DFT results

silicon (Si), lithium at a substitutional site, -1 charge state with 2 unpaired e⁻
functional: r2SCAN + T-matrix
remark: not checked against measurements; leaves out scattering by the defect's spin or reorientation; rough, as its electronic state depends on the k-points; rough, as an atom is too loosely held to be harmonic
lowest resonant phonon-scattering frequency (sharp or broad, from the scattering phase shifts): 1.2 THz

zinc blende silicon carbide, hafnium replacing carbon, charge q = 0, off-site relaxation of Hf, quasi-interstitial beside the vacant site
functional: PBEsol (partly with r2SCAN force constants) + T-matrix
remark: not checked against measurements; from a small supercell, whose images affect the defect strongly
lowest resonant phonon-scattering frequency (sharp or broad, from the scattering phase shifts): 2.9 THz